Compound	Case	Theory	Result
aqueous [Zr(C2H4NO2)(OH)4]⁻	distorted octahedral, singlet, ligand bound by 1 amine N and 1 carboxyl O; ligand, in any protonation state: glycinate	ωB97M-V/SMD//B3LYP-D4 with no outer waters	Zr partial atomic charge (IAO) 1.67 e; intrinsic atomic orbital charge on the glycinate ligand -0.57 e; mean IAO fragment charge per hydroxido ligand -0.52 e; highest IAO charge on any H atom 0.390 e
[ZrF2(OH)3(H2O)]- in aqueous media	octahedral, singlet	ωB97M-V/SMD//B3LYP-D4 with no outer waters	Zr partial atomic charge (IAO) 1.74 e; ⟨q_IAO⟩ of the F ligands -0.65 e; mean IAO fragment charge per hydroxido ligand -0.53 e; IAO-derived charge of the aquo ligand 0.14 e; highest IAO charge on any H atom 0.430 e
[ZrCl2(H2O)6]2+ cation in aqueous media	dodecahedral, singlet	ωB97M-V/SMD//B3LYP-D4 with no outer waters	Zr partial atomic charge (IAO) 1.60 e; ⟨q_IAO⟩ of the Cl ligands -0.46 e; mean IAO partial charge on the H₂O ligands 0.22 e; highest IAO charge on any H atom 0.451 e
[Zr(O2)(OH)2(H2O)2] dissolved in water	roughly trigonal prismatic, singlet, ligand bound by 2 O; ligand, in any protonation state: peroxide	ωB97M-V/SMD//B3LYP-D4 with no outer waters	Zr partial atomic charge (IAO) 1.74 e; total IAO charge on coordinated O2 -1.11 e; mean IAO partial charge on the H₂O ligands 0.18 e; mean IAO fragment charge per hydroxido ligand -0.49 e; highest IAO charge on any H atom 0.439 e
[Zr(C2O4)(H2O)6]2+ cation in aqueous media	dodecahedral, singlet, ligand bound by 2 carboxyl O; ligand, in any protonation state: oxalate	ωB97M-V/SMD//B3LYP-D4 with no outer waters	Zr partial atomic charge (IAO) 1.85 e; intrinsic atomic orbital charge on the oxalate ligand -1.23 e; mean IAO partial charge on the H₂O ligands 0.23 e; highest IAO charge on any H atom 0.452 e
[Zr(C2H4NO2)2(OH)2(H2O)] dissolved in water	capped octahedral, singlet, ligand bound by 2 amine N and 2 carboxyl O; ligand, in any protonation state: glycinate	ωB97M-V/SMD//B3LYP-D4 with no outer waters	Zr partial atomic charge (IAO) 1.71 e; mean intrinsic atomic orbital charge per glycinate ligand -0.46 e; IAO-derived charge of the aquo ligand 0.17 e; mean IAO fragment charge per hydroxido ligand -0.48 e; highest IAO charge on any H atom 0.435 e
[ZrF(OH)4(H2O)]- in aqueous media	distorted octahedral, singlet	ωB97M-V/SMD//B3LYP-D4 with no outer waters	Zr partial atomic charge (IAO) 1.71 e; IAO charge q(F) of the ligand atom -0.65 e; mean IAO fragment charge per hydroxido ligand -0.55 e; IAO-derived charge of the aquo ligand 0.14 e; highest IAO charge on any H atom 0.429 e
aqueous species [Zr(H2O)8]^4+	square antiprismatic, singlet	ωB97M-V/SMD//B3LYP-D4 with no outer waters	Zr partial atomic charge (IAO) 1.92 e; mean IAO partial charge on the H₂O ligands 0.26 e; highest IAO charge on any H atom 0.458 e
[ZrCl(OH)4(H2O)]- in aqueous media	distorted octahedral, singlet	ωB97M-V/SMD//B3LYP-D4 with no outer waters	Zr partial atomic charge (IAO) 1.61 e; IAO charge q(Cl) of the ligand atom -0.68 e; mean IAO fragment charge per hydroxido ligand -0.52 e; IAO-derived charge of the aquo ligand 0.14 e; highest IAO charge on any H atom 0.430 e
aqueous [Zr(C2H5O2)(OH)3(H2O)]	distorted octahedral, singlet, ligand bound by 1 alcohol O and 1 alcohol OH, protonated at coordinated alcohol O; ligand, in any protonation state: ethylene glycol	ωB97M-V/SMD//B3LYP-D4 with no outer waters	Zr partial atomic charge (IAO) 1.69 e; intrinsic atomic orbital charge on the ethylene glycol ligand -0.35 e; mean IAO fragment charge per hydroxido ligand -0.49 e; IAO-derived charge of the aquo ligand 0.15 e; highest IAO charge on any H atom 0.433 e
[Zr(NH3)(OH)4(H2O)] dissolved in water	distorted octahedral, singlet	ωB97M-V/SMD//B3LYP-D4 with no outer waters	Zr partial atomic charge (IAO) 1.68 e; intrinsic atomic orbital charge on the ammonia ligand 0.18 e; IAO-derived charge of the aquo ligand 0.15 e; mean IAO fragment charge per hydroxido ligand -0.50 e; highest IAO charge on any H atom 0.432 e
[Zr(CHO2)(OH)3(H2O)2] dissolved in water	distorted octahedral, singlet, ligand bound by 1 carboxyl O; ligand, in any protonation state: formate	ωB97M-V/SMD//B3LYP-D4 with no outer waters	Zr partial atomic charge (IAO) 1.72 e; total IAO charge on coordinated CHO2 -0.61 e; mean IAO partial charge on the H₂O ligands 0.13 e; mean IAO fragment charge per hydroxido ligand -0.46 e; highest IAO charge on any H atom 0.437 e